DFT results

Compound  Space group  System  Theory  Result
spinel CdGa2O4  Fd-3m  -  DFT-r2SCAN  V/N 11.4 Å3/atom
NbZrN  P4/nmm  on the lattice of NbMoN  DFT-r2SCAN  calculated band-gap energy 0.00 eV